Task: estimate the harmonic transition-state theory on RPBE//rev-vdW-DF2 result for the reaction Cu(Cp)* → Cu* + (Cp)* on Al-terminated θ-CuAl2(001) (remark: the saddle has no imaginary mode on a rigid slab; the surface itself rearranges).
Answer: log10 of the forward rate constant in s⁻¹ (200 °C) 5.8, log10 of the forward rate constant in s⁻¹ (300 °C) 6.9 and log10 of the forward rate constant in s⁻¹ (400 °C) 7.7

Q: What does harmonic transition-state theory on optB88-vdW//rev-vdW-DF2 give for the reaction Mo(acac)* + O* → Mo(CH3C(O)CHC(CH2)O)* + OH* on Mo(111) (acac: acetylacetonate) (remark: the same calculation in rev-vdW-DF2 missed its lab check on barriers)?
A: The log10 of the forward rate constant in s⁻¹ (200 °C, per site at unit coverages) is 4.7, the log10 of the forward rate constant in s⁻¹ (300 °C, per site at unit coverages) is 6.0, the log10 of the forward rate constant in s⁻¹ (400 °C, per site at unit coverages) is 7.0 and the log10 of the backward rate constant in s⁻¹ (300 °C, per site at unit coverages) is 6.2.